Simulation summary

When the (110) surface of AgPd₂Hf [P4/mmm] (film thickness 9.6 Å) is calculated with DFT (PBEsol), the surface energy is 1.5 J/m2.
When the (100) surface of W3Si4 [I4/mmm] (6.3 Å film) is calculated with BLYP (remark: doubtful: it includes the strain energy of another functional's geometry), the surface energy is 2.1 J/m2.
When the (100) surface of NiMnSrGe₂ [I4̄m2] (film thickness 8.3 Å) is calculated with DFT (PBEsol), the surface energy is 1.3 J/m2.
We ran r2SCAN meta-GGA on the (010) surface of HgCsBrI₂ [P2₁/m] (film thickness 10.1 Å) and found that its surface energy is 0.1 J/m2.
We ran HSE06 hybrid DFT on the (101̄0) surface of AlCo₃Zr₂ [P6₃/mmc] (film thickness 8.7 Å) (remark: doubtful: it includes the strain energy of another functional's geometry) and found that its surface energy is 2.4 J/m2.
When the (100) surface of CaPt3Si [I4mm] (8.0 Å film) is calculated with r2SCAN+SOC (remark: doubtful: it includes the strain energy of another functional's geometry), the surface energy is 1.5 J/m2.
When the (100) surface of TiLaNaO₄ [P4/nmm] (film thickness 9.4 Å) is calculated with r2SCAN meta-GGA, the surface energy is 1.0 J/m2.
We ran r2SCAN+SOC on the (110) surface of Zn₃Au₂Y₃ [Cmcm] (film thickness 8.1 Å) (remark: doubtful: it includes the strain energy of another functional's geometry) and found that its surface energy is 1.4 J/m2.